compound, space group, system, theory, remark, result
RbAuTe(112̄0) slab, #194, 7.0 Å film, PBEsol, -, calculated VBM–CBM gap 1.40 eV
Sc₂Se₃ (scandium sesquiselenide), #11, "(010) surface, 7.6 Å film", mBEEF, -, E_vac − E_VBM 6.36 eV
Cd₅S₄Te, #119, "Sb-for-Te substitution, 1 in 5", HSE06, -, calculated highest occupied to lowest unoccupied eigenvalue gap 0.000 eV
InGaAl₂N₄, #121, "neutral In vacancy, 40-atom cell, from the pure elements", PBEsol, -, E_f 6.15 eV
ZrTaC₂(100) slab, #129, 8.0 Å film, vdW-DF-cx, -, work function φ 3.28 eV
Cu₂GeS₃ (copper germanium sulphide), #44, "Se-for-S substitution (next to 3 Cu and 1 Ge), 1 in 15", r2SCAN+SOC, doubtful: it includes the strain energy of another functional's geometry, substitutional energy 0.37 eV
Na₃BS₃ (sodium orthothioborate), #15, "As-for-S substitution (site 2 of 2), 1 in 12", LDA, -, total magnetic moment per cell 1 μB; largest single-site spin moment (m_max) 0.321 μB
ScCoIn₅, #123, "neutral Sc-on-Co antisite, 28-atom cell", vdW-DF3-opt2, -, N(E) within ~0.4 eV of EF 0.540 states/eV per atom
Ag₄Cu₃Al, #156, "Cd-for-Al substitution, 1 in 4", PBEsol, -, substitutional energy 0.47 eV
CoNi, #166, -, PBEsol, -, calculated VBM–CBM gap 0.00 eV
ThSi2-type YSi2, I41/amd, "Au substituting for Si, 1 in 20", r2SCAN+SOC, -, N(E) within ~0.4 eV of EF 0.390 states/eV per atom
RhNbO4, P2/c, "(010) surface, 5.7 Å film", r²SCAN, -, surface energy 1.54 J m-2